First-principles data

We ran Meep, on r2SCAN with the gap of HSE06 on TaIrGe in F-43m and found that its extinction ratio of the wire grid at 365 nm is 55.4 dB and its WGP transmission T (λ = 365 nm) is 46 %.
When Ag8BrCl in #38 is calculated with r²SCAN, the mean atomic volume is 20.8 Å3/atom.
When ZrBr2 in #194 is calculated with r2SCAN+D4, the E_f is -1.51 eV/atom. As measured, ZrBr2 (phase not stated) has a formation enthalpy of -96.7 kcal/mol (298 K).
When OsInGa2 in P-421m (temperature: 300, bands: hse06, carriers: holes, doping: 19) is calculated with r2SCAN's bands fitted to HSE06's (with spin-orbit coupling), the HSE06 band gap of the underlying bands, including spin–orbit coupling is 0.59 eV.